Computed values

We ran r²SCAN on a single Ar atom inserted into amorphous TiN (mean over cells, most stable site half filled in equilibrium with ideal Ar gas) (remark: not checked against measurements; the glass itself settled at a site, which makes this unsure; a most stable site has a host atom moved to another place, and a lower one may have been missed; a site's energy may be too low, if the glass itself settled; a learned potential made the glass) and found that its log10 gas pressure (bar, 25 °C) is 48.3, its log10 gas pressure (bar, 100 °C) is 39.9 and its log10 gas pressure (bar, 400 °C) is 25.1.
We ran RPBE on rescaled r2SCAN geometries on a single He atom inserted into amorphous Ru50Ta50 (mean over cells, most stable site half filled in equilibrium with ideal He gas) (remark: not checked against measurements; a site's energy may be too low, if the glass itself settled; a learned potential made the glass) and found that its log10 gas pressure (bar, 25 °C) is 53.9, its log10 gas pressure (bar, 100 °C) is 44.3 and its log10 gas pressure (bar, 400 °C) is 27.3.
When an extra O atom in amorphous Ru70Ta30 (mean over cells, most stable site half filled in equilibrium with ideal triplet O2 gas) is calculated with RPBE on rescaled r2SCAN geometries (remark: not checked against measurements; the glass itself settled at a site, which makes this unsure; a most stable site has a host atom moved to another place, and a lower one may have been missed; a learned potential made the glass), the log10 gas pressure (bar, 25 °C) is -64.1, the log10 gas pressure (bar, 100 °C) is -49.4 and the log10 gas pressure (bar, 400 °C) is -23.4.
When a single Br atom inserted into amorphous WN (mean over cells, most stable site half filled in equilibrium with ideal Br2 gas) is calculated with PBEsol on rescaled r2SCAN geometries (remark: not checked against measurements; a site's energy may be too low, if the glass itself settled; a most stable site has a host atom moved to another place, and a lower one may have been missed; the glass itself settled at a site, which makes this unsure; a learned potential made the glass), the log10 gas pressure (bar, 25 °C) is 18.1, the log10 gas pressure (bar, 100 °C) is 16.4 and the log10 gas pressure (bar, 400 °C) is 13.2.
We ran PBEsol on rescaled r2SCAN geometries on a single O atom inserted into amorphous W50Si20N30 (mean over cells, most stable site half filled in equilibrium with ideal triplet O2 gas) (remark: not checked against measurements; a learned potential made the glass) and found that its log10 gas pressure (bar, 25 °C) is -97.5, its log10 gas pressure (bar, 100 °C) is -75.9 and its log10 gas pressure (bar, 400 °C) is -37.8.
When a single O atom inserted into amorphous Hf41Si11N48 (mean over cells, most stable site half filled in equilibrium with ideal triplet O2 gas) is calculated with PBEsol on rescaled r2SCAN geometries (remark: not checked against measurements; a most stable site has a host atom moved to another place, and a lower one may have been missed; a learned potential made the glass), the log10 gas pressure (bar, 25 °C) is -159.2, the log10 gas pressure (bar, 100 °C) is -125.3 and the log10 gas pressure (bar, 400 °C) is -65.4.
We ran RPBE on rescaled r2SCAN geometries on a single He atom inserted into amorphous TaN (mean over cells, most stable site half filled in equilibrium with ideal He gas) (remark: not checked against measurements; a learned potential made the glass) and found that its log10 gas pressure (bar, 25 °C) is 21.5, its log10 gas pressure (bar, 100 °C) is 18.4 and its log10 gas pressure (bar, 400 °C) is 12.8.
We ran r²SCAN on a single Cl atom inserted into amorphous W4N (mean over cells, most stable site half filled in equilibrium with ideal Cl2 gas) (remark: not checked against measurements; a most stable site has a host atom moved to another place, and a lower one may have been missed; a learned potential made the glass) and found that its log10 gas pressure (bar, 25 °C) is 36.2, its log10 gas pressure (bar, 100 °C) is 30.9 and its log10 gas pressure (bar, 400 °C) is 21.4.